DFT results

rocksalt CaO
functional: HSE
lattice parameter along the a axis: 4.798 Å
density ρ: 3.372 g cm⁻³
avg. NN distance r<sub>NN</sub>: 2.399 Å
Ca–neighbour distance averaged over the 6 closest atoms: 2.399 Å
measured: a = 4.797 Å (face-centred cubic), density 3.37 g/cm³ (lime)

Rh<sub>2</sub>CaBa<sub>3</sub>O<sub>9</sub> (#164), Ni on the Rh site, site fraction 1/4
functional: GGA-PBEsol
lattice parameter along the a axis: 5.721 Å
cell parameter along the c axis: 7.088 Å
average bond length at the dopant site (6 nearest neighbors): 1.912 Å
change in cell volume per atom: -1.522 %